{"formula": "a-Sc0.8Zn0.2O1.4/4H-SiC", "xc": "r2SCAN meta-GGA", "remark": "a learned potential made the glass", "gate insulator density ρ_ins [g cm⁻³]": 3.85, "ε_inf (insulator)": 4.04}
{"formula": "a-Al0.6Zn0.4O1.3/GaN", "xc": "r2SCAN meta-GGA", "remark": "a learned potential made the glass", "gate insulator density ρ_ins [g cm⁻³]": 3.60, "ε_inf (insulator)": 2.88}
{"formula": "a-Nb0.7Ge0.3O2.35/4H-SiC", "xc": "r2SCAN meta-GGA", "remark": "a learned potential made the glass", "gate insulator density ρ_ins [g cm⁻³]": 3.31, "ε_inf (insulator)": 3.21}
{"formula": "a-ScTaO4/4H-SiC", "xc": "r2SCAN meta-GGA", "remark": "a learned potential made the glass", "gate insulator density ρ_ins [g cm⁻³]": 5.61, "ε_inf (insulator)": 3.88}
{"formula": "a-Y0.6B0.4O1.5/4H-SiC", "xc": "r2SCAN meta-GGA", "remark": "a learned potential made the glass", "gate insulator density ρ_ins [g cm⁻³]": 4.19, "ε_inf (insulator)": 3.25}
{"formula": "a-Hf2La2O7/4H-SiC", "xc": "r2SCAN meta-GGA", "remark": "a learned potential made the glass", "gate insulator density ρ_ins [g cm⁻³]": 7.39, "ε_inf (insulator)": 4.08}
{"formula": "a-B0.9Hf0.1O1.55/GaN", "xc": "r2SCAN meta-GGA", "remark": "a learned potential made the glass", "gate insulator density ρ_ins [g cm⁻³]": 2.39, "ε_inf (insulator)": 2.15}
{"formula": "amorphous Zr0.6Be0.4O1.6 on 4H-SiC", "xc": "r2SCAN meta-GGA", "remark": "a learned potential made the glass", "gate insulator density ρ_ins [g cm⁻³]": 4.48, "ε_inf (insulator)": 3.96}
{"formula": "a-Al0.6La0.4O1.5/GaN", "xc": "r2SCAN meta-GGA", "remark": "a learned potential made the glass", "gate insulator density ρ_ins [g cm⁻³]": 4.47, "ε_inf (insulator)": 3.27}
{"formula": "a-YO1.09N0.27/4H-SiC", "xc": "r2SCAN meta-GGA", "remark": "a learned potential made the glass", "gate insulator density ρ_ins [g cm⁻³]": 4.86, "ε_inf (insulator)": 4.31}
{"formula": "a-Ta2Ti2O9/4H-SiC", "xc": "r2SCAN meta-GGA", "remark": "a learned potential made the glass", "gate insulator density ρ_ins [g cm⁻³]": 5.25, "ε_inf (insulator)": 4.21}
{"formula": "a-Ga2O3/4H-SiC", "xc": "r2SCAN meta-GGA", "remark": "a learned potential made the glass", "gate insulator density ρ_ins [g cm⁻³]": 4.99, "ε_inf (insulator)": 3.40}
{"formula": "a-Sc0.9Sr0.1O1.45/4H-SiC", "xc": "r2SCAN meta-GGA", "remark": "a learned potential made the glass", "gate insulator density ρ_ins [g cm⁻³]": 3.63, "ε_inf (insulator)": 3.91}
{"formula": "a-Hf0.5Ti0.5O1.71N0.19/4H-SiC", "xc": "r2SCAN meta-GGA", "remark": "a learned potential made the glass", "gate insulator density ρ_ins [g cm⁻³]": 6.42, "ε_inf (insulator)": 4.85}
{"formula": "a-Hf0.6Y0.4O1.8/GaN", "xc": "r2SCAN meta-GGA", "remark": "a learned potential made the glass", "gate insulator density ρ_ins [g cm⁻³]": 7.38, "ε_inf (insulator)": 3.93}
{"formula": "amorphous Al2Sr2O5 on GaN", "xc": "r2SCAN meta-GGA", "remark": "a learned potential made the glass", "gate insulator density ρ_ins [g cm⁻³]": 3.65, "ε_inf (insulator)": 2.80}
{"formula": "a-Ta0.7Mg0.3O2.05/4H-SiC", "xc": "r2SCAN meta-GGA", "remark": "a learned potential made the glass", "gate insulator density ρ_ins [g cm⁻³]": 6.28, "ε_inf (insulator)": 3.55}
{"formula": "a-Zr0.7Al0.3O1.85/GaN", "xc": "r2SCAN meta-GGA", "remark": "a learned potential made the glass", "gate insulator density ρ_ins [g cm⁻³]": 4.71, "ε_inf (insulator)": 4.06}
{"formula": "a-La0.8Si0.2O1.6/GaN", "xc": "r2SCAN meta-GGA", "remark": "a learned potential made the glass", "gate insulator density ρ_ins [g cm⁻³]": 5.60, "ε_inf (insulator)": 3.79}
{"formula": "a-ErLaO3/GaN", "xc": "r2SCAN meta-GGA", "remark": "a learned potential made the glass", "gate insulator density ρ_ins [g cm⁻³]": 7.23, "ε_inf (insulator)": 3.98}
{"formula": "amorphous Al0.8Zr0.2O1.6 on GaN", "xc": "r2SCAN meta-GGA", "remark": "a learned potential made the glass", "gate insulator density ρ_ins [g cm⁻³]": 3.49, "ε_inf (insulator)": 3.03}
{"formula": "a-DyTaO4/4H-SiC", "xc": "r2SCAN meta-GGA", "remark": "a learned potential made the glass", "gate insulator density ρ_ins [g cm⁻³]": 7.96, "ε_inf (insulator)": 3.93}
{"formula": "a-GaScO3/4H-SiC", "xc": "r2SCAN meta-GGA", "remark": "a learned potential made the glass", "gate insulator density ρ_ins [g cm⁻³]": 4.23, "ε_inf (insulator)": 3.67}
{"formula": "a-Si0.8Hf0.2O2/4H-SiC", "xc": "r2SCAN meta-GGA", "remark": "a learned potential made the glass", "gate insulator density ρ_ins [g cm⁻³]": 3.27, "ε_inf (insulator)": 2.34}